Computed values

Pd<sub>6</sub>TaTe [P4/mmm, no. 123] was studied in r2SCAN meta-GGA, where its N(E) within ~0.4 eV of E<sub>F</sub> equals 0.475 states/eV per atom.
the (10-10) GaMnTiC surface [P6<sub>3</sub>mc, no. 186] (5.1 Å film) was studied in DFT (PBEsol), where its surface formation energy equals 2.5 J/m².